Simulation summary

Ge dangling bond (backed by two Ge and one Si) with B in place of the Ge near the interface of SiO2 on relaxed Si0.25Ge0.75(001), in the Si₀.₂₅Ge₀.₇₅, 0.5 Å away from interface 2
functional: TASK
remark: one site in one model; shallow levels aren't counted
stable charge state q at EF = EV (Si₀.₂₅Ge₀.₇₅): 0.00 e
q (EF at Si₀.₂₅Ge₀.₇₅ CBM): -1 e